We ran rVV10 on K₃Ga₃S₃Te₂Se (P31m) (using the Tl₃Ga₃S₃Te₂Se cell parameters) (remark: doubtful: a control may not isolate what it is meant to, or may not be quite as described) and found that its calculated bandgap energy is 0.25 eV.